Simulation summary

Formula	Space group	Case	Theory	Remark	Result
delta-WN	No. 187	cadmium incorporated on the tungsten sublattice, site fraction 1/18	DFT-r2SCAN	-	average DOS within approximately ±0.4 eV of the Fermi level 0.373 states/eV per atom
cubic barium ytterbium rhenium oxide Ba2YbReO6	No. 225	neutral oxygen vacancy defect, 40-atom cell, chemical potentials of the pure elements	rev-vdW-DF2	doubtful: it includes the strain energy of another functional's geometry	energy of formation 5.96 eV
monoclinic ScAu5 intermetallic	No. 12	(010)-oriented surface, film 6.1 angstroms in thickness	DFT-PBEsol	-	⟨d_NN⟩ 2.828 Å; vertical distance between the film's topmost and bottommost nuclei 4.010 Å; smallest interatomic separation 2.809 Å
Pd9AgSn2	P4/mmm	Co substituting for Pd (site 2 of 4), 1 in 18	DFT-r2SCAN	doubtful	M_tot per cell 2.133 μ_B
rhombohedral Fe3Ga2 intermetallic	No. 166	-	OFR2	-	magnetization M 1.28 Bohr magnetons per atom
Mg3CdZn3O7	Cm	neutral Zn vacancy (site 1 of 3), 28-atom cell	DFT-r2SCAN	-	theoretical width of the largest electronic gap close to E_F 1.328 eV; theoretical energy separation between the highest filled and lowest empty states 0.000 eV
tetragonal ordered Zr2.5Ti0.5TaN	No. 139	-	DFT-PBEsol	-	polycrystalline shear wave velocity 3.178 km s⁻¹; Debye temperature from elastic constants 409.9 K
cubic ZrPtZn2 intermetallic	No. 216	(110)-oriented surface, film 6.7 angstroms in thickness	DFT-HSE06	-	theoretical electronic band gap 0.00 eV